Calculated properties

Formula & Case & Functional & Remark & Result \\
\hline
Co/Si-terminated CoSi₂(110) with adsorbed CH₃C(CH₂)OH & - & rev-vdW-DF2 & this method missed its lab check & adsorption energy (negative if bound) -1.28 eV; formation energy (against CH4(g), H2O(g) and H2(g)) 2.07 eV \\
TeEt2 adsorbed on α-cristobalite SiO2(101) with 4.9 single silanols per nm² & coverage 0.61 per nm², intact & HSE06-D3//r2SCAN+rVV10 & the same calculation in r2SCAN+rVV10 missed its lab check & adsorption energy (negative if bound) -0.82 eV \\
1,2,4-triazole adsorbed on bare β-Mo2N(001) & intact molecule, surface coverage 0.69 nm^-2 & r2SCAN+rVV10 & this method missed its lab check; the surface is metastable, as it has a lower form & adsorption energy (negative if bound) -2.23 eV \\
W(NtBu)2(NMe2)2 adsorbed on β-Si3N4(0001) with 6.0 NH2 and 6.0 NH per nm² & coverage 0.67 per nm², intact & rev-vdW-DF2//r2SCAN+rVV10 & not checked against measurements & adsorption energy (negative if bound) -0.68 eV \\
H₂ on an unpassivated Si(100) wafer surface, p(2×2) with buckled dimers & intact molecule, surface coverage 0.85 nm^-2 & HSE06-D3//r2SCAN+rVV10 & the same calculation in r2SCAN+rVV10 missed its lab check & adsorption energy (negative if bound) -0.10 eV \\
BMe3 adsorbed on Ir(111), with a quarter layer of O in fcc hollows (2×2) & coverage 0.98 per nm², intact & r2SCAN+rVV10 & not checked against measurements & adsorption energy (negative if bound) -0.68 eV \\
MoO₂Cl₂ adsorption on hydroxylated hexagonal La₂O₃(0001), OH coverage 10.0 nm⁻² & intact molecule, surface coverage 0.83 nm^-2 & rev-vdW-DF2//r2SCAN+rVV10 & not checked against measurements; partly dissociated, with a bond stretched by over 18%; one of several forms of this termination; the surface is metastable, as it has a lower form; a bond of the surface opens & adsorption energy (negative if bound) -2.77 eV \\
SiH₃/(2×2)-O/Ru(0001) with a quarter monolayer of hcp-site O & intact molecule, surface coverage 0.99 nm^-2 & rev-vdW-DF2 & not checked against measurements; at best metastable, as a reacted form is lower in r2SCAN+rVV10 & adsorption energy (negative if bound) -3.09 eV \\
NH₃ on bare alpha-Al₂O₃(11̄02) & intact molecule, surface coverage 0.82 nm^-2 & r2SCAN+rVV10 & - & adsorption energy (negative if bound) -1.76 eV \\
Cl₂ on a Ge(100)-(2×1) slab whose dimer atoms each carry one Cl & intact molecule, surface coverage 0.78 nm^-2 & RPBE-D3//r2SCAN+rVV10 & not checked against measurements; at best metastable, as a reacted form is lower in r2SCAN+rVV10 & adsorption energy (negative if bound) -0.13 eV \\
Cu(acac)2 adsorbed on Al-terminated θ-CuAl2(001) precovered with 2.7 C2H5 per nm² & 1.83 nm² cell, acac: acetylacetonate & rev-vdW-DF2 & this method missed its lab check on clean surfaces; the surface itself rearranges; a bond is so stretched that an adsorbate may be little more than its pieces; it may split as it lands & adsorption energy (negative if bound) -4.43 eV; change in adsorption energy from the clean surface (positive if weaker) -0.01 eV \\
C2H2 adsorbed on hydroxylated monoclinic HfO2(-111), with 2.3 terminal OH and 2.3 bridging OH per nm² & coverage 0.76 per nm², intact & r2SCAN+rVV10 & not checked against measurements; a bond of the surface opens & adsorption energy (negative if bound) -0.72 eV \\
ZnEt2 adsorbed on bare Si0.5Ge0.5(100), with buckled dimers (p(2×2)) & intact molecule, surface coverage 0.82 nm^-2 & RPBE-D3//r2SCAN+rVV10 & the same calculation in r2SCAN+rVV10 missed its lab check; one random arrangement of the alloy; at best metastable, as a reacted form is lower in r2SCAN+rVV10 & adsorption energy (negative if bound) -0.64 eV \\
HI(ads) on clean Cu(111) & intact molecule, surface coverage 1.14 nm^-2 & vdW-DF2 & the same calculation in r2SCAN+rVV10 missed its lab check; at best metastable, as a reacted form is lower in r2SCAN+rVV10 & adsorption energy (negative if bound) -0.21 eV \\
F2 adsorbed on 4H-SiC(0001), with one H on each top Si atom & coverage 1.02 per nm², intact & r2SCAN+rVV10 & not checked against measurements; at best metastable, as a reacted form is lower in r2SCAN+rVV10 & adsorption energy (negative if bound) -0.09 eV \\
SiBr4 adsorbed on Si-terminated ZrSi2(021) (axes c < a < b) & - & rev-vdW-DF2 & this method missed its lab check & adsorption energy (negative if bound) -0.49 eV; formation energy (against HBr(g), SiH4(g) and H2(g)) -3.49 eV \\